Simulation summary

Within r2SCAN+SOC, Zr incorporated on the Hf sublattice (Zr_Hf) (10-fold site) in NiHfSi in R-3m, No. 166 (8.33% Zr doping) (remark: doubtful: the cells may differ in a second way, such as a distortion that only some of them made, so their differences needn't come from the stated change) is found to have a theoretical HOMO-LUMO gap of 0.182 eV.
As measured, bulk Nb (phase not stated) has a band gap of 0 eV (a metal, no gap). The (001) surface of Nb in Cccm (21.6 Å film) was studied in HSE12s+SOC, where its theoretical Eg equals 0.00 eV.
Within PBEsol, a neutral Au antisite on the Bi site (Au_Bi) in BiNiAu in F-43m, No. 216 (24 atoms/cell) is found to have a density of states within about 0.4 eV of the Fermi energy of 0.614 states/eV per atom.
Cu4PtNb in F-43m, No. 216 was studied in HSE06, where its theoretical Eg equals 0.00 eV.
The (110) surface of YPdNiIn in F-43m (7.0 Å film) was studied in N12 (remark: doubtful: it includes the strain energy of another functional's geometry), where its surface energy per unit area equals 1.22 J/m^2.
Within r2SCAN, a (010)-oriented surface of AlGaSc2N4 in C2/m, No. 12 (slab thickness = 4.6 Å) is found to have a surface energy per unit area of 2.83 J/m^2.
Within optB88-vdW, a (110)-oriented surface of RhLaP in I4_1md, No. 109 (slab thickness = 5.8 Å) (remark: doubtful: it includes the strain energy of another functional's geometry) is found to have a surface energy per unit area of 1.30 J/m^2.
AlGaPt2Sr in I-4m2, No. 119 was studied in PBEsol, where its volume per atom equals 19.6 Å³/atom.
Nb3Y2C4 in C2/m, No. 12 was studied in r2SCAN, where its ΔHf equals -0.68 eV atom⁻¹.
Ba2Na2SeSF2 in Imma was studied in vdW-DF2, where its hole effective mass (harmonic mean over directions) equals 1.121 m_e.
A (11-20)-cut slab of PdScSi (approximately 11 Å thick, indexed in the ordered unit cell, with Au on the outermost Pd sites) was studied in PBEsol, where its density of states within about 0.2 eV of the Fermi energy equals 0.642 states/eV per atom.
Within SOGGA, a (11-20)-oriented surface of copper disulphide in R-3m, No. 166 (slab thickness = 12.7 Å) (remark: doubtful: it includes the strain energy of another functional's geometry) is found to have a surface energy per unit area of 0.56 J/m^2.